First-principles data

yttrium scandium oxide (Y₃ScO₆) (Cmc2₁), Hf on the Sc site, 1 in every 4 substituted; optPBE-vdW; total spin moment ms of the cell: 0.999 Bohr magnetons; largest local magnetic moment (spin contribution): 0.208 Bohr magnetons
iron nickel telluride (FeNiTe), Mn on the Fe site in a sheet, 1 in every 8 substituted; DFT (LDA) (remark: doubtful); total spin moment ms of the cell: 24.93 Bohr magnetons
MoOCl₄ (I4), P on the O site, 1 in every 4 substituted; DD-r²SCANH; total spin moment ms of the cell: 1 Bohr magnetons; largest local magnetic moment (spin contribution): 0.329 Bohr magnetons
wolframite-type GaTaO₄ (P2/c), Y on the Ta site, 1 in every 4 substituted; DFT-r2SCAN; total spin moment ms of the cell: 2 Bohr magnetons; largest local magnetic moment (spin contribution): 0.316 Bohr magnetons
sodium lithium manganese sulfide (NaLiMnS₂) (P1), neutral Li monovacancy, calculated in a cell of 30 atoms; DFT-PBEsol (remark: doubtful: it relaxed to a cell whose proportions differ from the given one's by over 8%); total spin moment ms of the cell: 0.598 Bohr magnetons; largest local magnetic moment (spin contribution): 3.888 Bohr magnetons
Na₆OTe₂ (P3̄m1), neutral Cu in an interstitial position, calculated in a cell of 27 atoms; r²SCAN+D3(BJ); total spin moment ms of the cell: 0.926 Bohr magnetons; largest local magnetic moment (spin contribution): 0.023 Bohr magnetons
Si8C7Ge (F-43m), P substituting for C (site 2 of 2), 1 in 28; r²SCAN+D3(BJ) (remark: doubtful: the moment doesn't fit the electron count, so bands are partly filled on this k-mesh); total spin moment ms of the cell: 0.750 Bohr magnetons; largest local magnetic moment (spin contribution): 0.006 Bohr magnetons
BN (F-43m), Mn substituting for B, 1 in 27; mBEEF; total spin moment ms of the cell: 4 Bohr magnetons
rubidium beryllium chloride (RbBeCl₃) (Cmc2₁), neutral F in an interstitial position, calculated in a cell of 30 atoms; DFT (LDA); total spin moment ms of the cell: 1 Bohr magnetons; largest local magnetic moment (spin contribution): 0.361 Bohr magnetons
strontium chromium niobium oxide (Sr₂CrNbO₆) (C2/m), S on the O site (5-fold site), 1 in every 18 substituted; DFT-PBEsol (remark: not the ground state); total spin moment ms of the cell: 9 Bohr magnetons; largest local magnetic moment (spin contribution): 2.374 Bohr magnetons
LiH₂N, neutral H monovacancy in a sheet, calculated in a cell of 48 atoms; TM; total spin moment ms of the cell: 1 Bohr magnetons
AgAlSe₂O₈ (C2/m), Zn on the Al site, 1 in every 4 substituted; DFT (LDA); total spin moment ms of the cell: 0.998 Bohr magnetons; largest local magnetic moment (spin contribution): 0.168 Bohr magnetons
pyrite-type PbO2 (Pa-3), Ru substituting for Pb, 1 in 8; r²SCAN+rVV10 (remark: doubtful: the moment doesn't fit the electron count, so bands are partly filled on this k-mesh); total spin moment ms of the cell: 2.469 Bohr magnetons; largest local magnetic moment (spin contribution): 1.531 Bohr magnetons
calcium copper aluminum germanide (Ca₂Cu₄AlGe₃) (C222), Fe on the Cu site (site 2 of 3), 1 in every 12 substituted; r²SCAN+rVV10 (remark: doubtful); total spin moment ms of the cell: 2.724 Bohr magnetons
SrAu4Sn (F-43m), Ni substituting for Au, 1 in 16; DFT-PBEsol; total spin moment ms of the cell: 1.032 Bohr magnetons; largest local magnetic moment (spin contribution): 0.318 Bohr magnetons
BaMnF4 (Cmc21), Ni substituting for Mn, 1 in 4; r²SCAN+rVV10 (remark: not the ground state); total spin moment ms of the cell: 17 Bohr magnetons; largest local magnetic moment (spin contribution): 4.391 Bohr magnetons
barium lanthanum silver sulfide (BaLaAgS₃) (C2/m), neutral La on the Ag site, calculated in a cell of 36 atoms; DFT-PBEsol (remark: doubtful: the moment doesn't fit the electron count, so bands are partly filled on this k-mesh); total spin moment ms of the cell: 1.043 Bohr magnetons; largest local magnetic moment (spin contribution): 0.140 Bohr magnetons
cesium manganese chloride (Cs₂MnCl₄) (C2/m), neutral O in an interstitial position, calculated in a cell of 28 atoms; DFT-PBEsol; total spin moment ms of the cell: 0.000 Bohr magnetons; largest local magnetic moment (spin contribution): 4.334 Bohr magnetons
barium manganese tungsten oxide (Ba₂MnWO₆) (I4/mmm), Mo on the W site, 1 in every 4 substituted; DFT-HSE06 (remark: not the ground state); total spin moment ms of the cell: 20 Bohr magnetons; largest local magnetic moment (spin contribution): 4.309 Bohr magnetons
lithium scandium niobium oxide (LiSc₂NbO₆) (R3), Ti on the Nb site, 1 in every 4 substituted; DFT-r2SCAN; total spin moment ms of the cell: 1 Bohr magnetons
potassium thallium gallium fluoride (K₂TlGaF₆) (R3̄), O on the F site, 1 in every 18 substituted; WC; total spin moment ms of the cell: 1 Bohr magnetons; largest local magnetic moment (spin contribution): 0.507 Bohr magnetons
In₆P₄AsSb (P3m1), neutral Sb on the In site (site 5 of 6), calculated in a cell of 36 atoms; DFT-r2SCAN (remark: doubtful); total spin moment ms of the cell: 0.221 Bohr magnetons; largest local magnetic moment (spin contribution): 0.043 Bohr magnetons
Ba₃Mn₃Zn₃Se₈S (C2/m), small pair separation; r²SCAN+rVV10 (remark: not the ground state); total spin moment ms of the cell: 30 Bohr magnetons; largest local magnetic moment (spin contribution): 4.612 Bohr magnetons
titanium manganese oxide (TiMnO₄) (P2/c), neutral Ti monovacancy, calculated in a cell of 24 atoms; DFT-r2SCAN (remark: not the ground state); total spin moment ms of the cell: 8 Bohr magnetons; largest local magnetic moment (spin contribution): 2.412 Bohr magnetons
ordered Mg₀.₅Zn₁.₅SnO₄ (C2/m), neutral Sn monovacancy, calculated in a cell of 28 atoms; mBEEF; total spin moment ms of the cell: 4 Bohr magnetons; largest local magnetic moment (spin contribution): 0.737 Bohr magnetons
CuAuF5 (C2/c), Cl substituting for F (next to 1 Au), 1 in 20; rVV10; total spin moment ms of the cell: 4 Bohr magnetons; largest local magnetic moment (spin contribution): 0.704 Bohr magnetons
ordered Ga₀.₇₅Al₀.₂₅P₀.₅Sb₀.₅ (C2), neutral Ga on the Sb site, calculated in a cell of 32 atoms; DFT (LDA) (remark: doubtful); total spin moment ms of the cell: 0.005 Bohr magnetons
wurtzite CdTe (P6₃mc), neutral Cd on the Te site, calculated in a cell of 36 atoms; DFT-PBEsol (remark: doubtful); total spin moment ms of the cell: 0.250 Bohr magnetons; largest local magnetic moment (spin contribution): 0.024 Bohr magnetons
MgCN₂ (R3̄m), Pd on the Mg site, 1 in every 16 substituted; PBEsol+SOC; total spin moment ms of the cell: 1.994 Bohr magnetons; largest local magnetic moment (spin contribution): 1.061 Bohr magnetons; largest magnitude of the atomic orbital moment μL: 0.176 Bohr magnetons
potassium lithium rhodium oxide (K₂Li₂RhO₄) (C2/m), F on the O site (3-fold site), 1 in every 16 substituted; DFT-r2SCAN; total spin moment ms of the cell: 3 Bohr magnetons; largest local magnetic moment (spin contribution): 0.559 Bohr magnetons
rubidium thallium sulfide (RbTlS) (R3m), neutral H in an interstitial position, calculated in a cell of 36 atoms; AM05 (remark: doubtful: the moment doesn't fit the electron count, so bands are partly filled on this k-mesh); total spin moment ms of the cell: 0.788 Bohr magnetons; largest local magnetic moment (spin contribution): 0.289 Bohr magnetons
AgNCO (R3̄), Co on the Ag site, dopant: Co, 16.7%; DFT-r2SCAN; total spin moment ms of the cell: 2 Bohr magnetons; largest local magnetic moment (spin contribution): 1.846 Bohr magnetons